Calculated properties

ωB97X-D3(BJ) gives gaseous Hf(OMe)4(py)⁻ (doublet, anion of: tetramethoxo(pyridine)hafnium) a q_Hirshfeld(Hf) of 0.82 e, a q_min (Hirshfeld, one OMe ligand) of -0.34 e, a highest Hirshfeld charge on a methoxy ligand of -0.32 e, a Hirshfeld charge on the pyridine ligand of -0.54 e, a Hirshfeld ρs(Hf) of 0.04 and an integrated Hirshfeld spin density on each methoxo ligand of 0.